Simulation summary

compound; space group; case; functional; electron work function [eV]
HoGa2; P6/mmm; (10-10) surface, ending in Ga over Ho; DFT (r2SCAN); 4.84
Co4MnGe6; I-42m; (110) slab, top layer Ge, then Co; DFT (r2SCAN); 4.27
Cd2Au4Ce; I4/mmm; (101) slab, top layer half a plane of Ce, then Cd; DFT (r2SCAN); 3.35
CaPd3P; Aea2; (111) surface, ending in P over Pd; DFT (r2SCAN); 4.46
Sn3PdSr; I4mm; (101) slab, top layer half a plane of Sr, then Sn and Sn; DFT (r2SCAN); 3.05
Al8Mn4Y; I4/mmm; (110) slab, top layer 2 Al, then 2 Al and YMn2; DFT (r2SCAN); 4.38
ScGeSe3; Cmc2_1; (010) slab, top layer Se, then Se and Ge; r2SCAN+rVV10; 5.76
Mo3TaB2C2; Amm2; (011) slab, top layer B, then B and Mo; DFT (r2SCAN); 4.55
SnCrO4; Cmmm; (010) slab, top layer O, then CrSnO2; DFT (r2SCAN); 6.10
Sr2Bi2Ti2OF2; I4/mmm; (103) surface, ending in TiO over Bi; DFT (r2SCAN); 2.70
GaCoPr; Pnma; (001) slab, top layer Pr, then Ga; DFT (r2SCAN); 2.14
MgIn2Sn; P4mm; (101) surface, ending in Sn over Mg; DFT (r2SCAN); 4.00